Calculated properties

With PBEsol ΔSCF on r2SCAN+rVV10 geometries, we obtain for a surface Ti atom (bonded to 8 Si, and to Cl and Si of the adsorbate; 0.1 Å above the adsorbate-free surface's top heavy atom; one of 2 alike) beside reacted Si2Cl6 (split into Cl2Si2 (on Si and Ti), 3 × Cl (on Ti) and Cl (on Si and Ti)) on clean (001) face of TiSi2 in the C54 structure (θ = 0.64 nm⁻²) (remark: its lab check passed, but had no case like this; the thin slab distorts; the surface is metastable, as it has a lower form; other products may be lower) a Ti 2p3/2 core-level shift with respect to the substrate line of 0.74 eV.
Calculations on a surface Ti atom (bonded to 5 N, and to N of the adsorbate; 0.1 Å below the adsorbate-free surface's top heavy atom) beside intact adsorbed Hf(NMe2)4 on bare TiN(100) (coverage 0.86 per nm²) with PBEsol ΔSCF on r2SCAN+rVV10 geometries (remark: its lab check passed, but had no case like this) yield a Ti 2p3/2 core-level shift with respect to the substrate line of -0.11 eV.